{"compound": "RuInGa2", "space_group": "P21/c", "system": "temperature: 300, bands: hse06, carriers: holes, doping: 19", "method": "perturbation theory (r2SCAN)", "AMSET input high-frequency relative permittivity": 19.1}